DFT results

With GGA-PBEsol, we obtain for fluorite-type PtIn₂ (ε_biax = +2.4% in the (111) plane, all other strains zero) (remark: without LO-TO splitting) a highest-frequency Γ mode without LO–TO splitting of 126 1/cm.

Calculations on Sc6Sn2SiTe3 (C2/m) with PET-OMAD-S (machine-learned potential) (remark: without LO-TO splitting) yield a highest-frequency Γ mode without LO–TO splitting of 314 1/cm.